First-principles data

LaCuSi (space group Pmma, No. 51), NM calculation by r²SCAN => calculated band gap Eg 0.00 eV
MgPtSn2 (space group P-3m1) by r²SCAN => D_calc 7.73 g/cm3, E_hull (compound itself excluded from the hull) 123 meV atom⁻¹, atomization energy per atom 3.90 eV/atom, density of states at the Fermi energy 0.39 per eV per atom
Mn₂PbAs₂ (space group I4/mmm, No. 139) by r²SCAN => calculated band gap Eg 0.00 eV
Ru₂WO₇ (space group P2₁/c, No. 14) by r2SCAN+rVV10 => heat of formation -1.62 eV/atom
Mo₇Si₃ (space group Fmmm, No. 69) by r²SCAN => D_calc 8.57 g/cm3, E_hull (compound itself excluded from the hull) 121 meV atom⁻¹, atomization energy per atom 5.58 eV/atom, density of states at the Fermi energy 0.50 per eV per atom
YScF₆ (space group P2₁/m, No. 11) by r²SCAN => heat of formation -4.35 eV/atom
NiSi₂S₅ (space group Cmcm, No. 63) by r2SCAN+rVV10 => D_calc 2.83 g/cm3, E_hull (compound itself excluded from the hull) 32 meV atom⁻¹, atomization energy per atom 4.41 eV/atom
Zr₂SnO₅ (space group P2₁/m, No. 11) by r2SCAN+rVV10 => D_calc 5.47 g/cm3, E_hull (compound itself excluded from the hull) 197 meV atom⁻¹, atomization energy per atom 6.73 eV/atom
ordered KCrTe₁.₇₅Se₀.₂₅ (space group R3m, No. 160) by r2SCAN+rVV10 => G 25 GPa, E-modulus 62 GPa
La₂Fe₅Ir₁₂ (space group R3̄m, No. 166) by r²SCAN => atomic volume 15.8 Å^3/atom
Cu₉Nb₁₀F₆₀ (space group I4/m, No. 87) by r2SCAN+U => atomic volume 24.4 Å^3/atom
Sc₄FeSi (space group I422, No. 97) by r²SCAN => G 39 GPa, E-modulus 100 GPa
YSc₂Be₃Al₃Si₃C₉ (space group P6₃, No. 173) by r²SCAN => D_calc 3.55 g/cm3, atomization energy per atom 5.95 eV/atom
Li3Mn4CuP4 (space group Pccm) by r²SCAN => maximum magnetic moment on an individual atom 3.81 Bohr magnetons, magnetic polarization J 0.00 T, energetic preference for ferromagnetism over the lowest-lying alternative ordering -506 meV per magnetic atom
MgMn₄Ge₃ (space group Pnma, No. 62) by r²SCAN => net magnetic moment μ 0.85 μB per atom
sodium superoxide (space group Pnnm, No. 58) by r2SCANh => calculated band gap Eg 2.03 eV
CaZn₂F₆ (space group P3̄1m, No. 162) by r²SCAN => incompressibility 84 GPa
wurtzite boron phosphide by r²SCAN => D_calc 2.97 g/cm3, E_hull (compound itself excluded from the hull) 14 meV atom⁻¹, atomization energy per atom 5.26 eV/atom; vs experimental value: BP (F-43m): cohesive energy = 229 kcal/mol, or 4.97 eV per atom (four-coordinate structure); BP (sphalerite, F-43m): density = 2.97 g/cm³ (theoretical (X-ray) density)
SrMgFe₄O₈ (space group P3̄1m, No. 162) by HSE06 => heat of formation -2.08 eV/atom
W₃MnSi₈ (space group P4/mmm, No. 123) by r²SCAN => D_calc 8.81 g/cm3, E_hull (compound itself excluded from the hull) 49 meV atom⁻¹, atomization energy per atom 5.62 eV/atom, density of states at the Fermi energy 0.06 per eV per atom
Na₃(ClO₄)(O₂) (space group P4̄2m, No. 111) by HSE06 => calculated band gap Eg 3.11 eV
cobalt(II) oxide (space group P6₃/mmc, No. 194) by r2SCAN+U => maximum altermagnetic spin splitting 0.47 eV, average altermagnetic spin splitting 0.086 eV, E(lowest non-altermagnetic order) − E(lowest altermagnetic order) 38.8 meV per magnetic atom
Gd₃O₄ (space group C2/m, No. 12) by r²SCAN => net magnetic moment μ 0.00 μB per atom
Cs₃MnCl₅ (space group I4/mcm, No. 140) by r2SCAN+U+rVV10 => calculated band gap Eg 5.01 eV
Nb₄P₃N (space group R3m, No. 160) by r2SCAN+rVV10 => heat of formation -1.06 eV/atom
ordered Ni₃Ga₀.₅Al₀.₅ (space group P4/mmm, No. 123) by r²SCAN => net magnetic moment μ 0.23 μB per atom
Cu₂SnPS₄F (space group I4̄, No. 82) by r2SCAN+rVV10 => heat of formation -0.69 eV/atom
Li6O2(O2) (space group P21/c) by r²SCAN => atomic volume 8.3 Å^3/atom
AlGe5Bi2 (space group P63/mmc) by r2SCAN+rVV10 => D_calc 6.08 g/cm3, E_hull (compound itself excluded from the hull) 240 meV atom⁻¹, atomization energy per atom 3.40 eV/atom, density of states at the Fermi energy 0.38 per eV per atom
Cu₄SnTe₄ (space group P1̄, No. 2) by r2SCAN+rVV10 => atomic volume 24.6 Å^3/atom
Fe₁₀V₉O₃₀ (space group P1, No. 1) by r2SCAN+U => D_calc 4.95 g/cm3, E_hull (compound itself excluded from the hull) 41 meV atom⁻¹
SrLaCuN₂ (space group P3̄m1, No. 164) by r²SCAN => net magnetic moment μ 0.00 μB per atom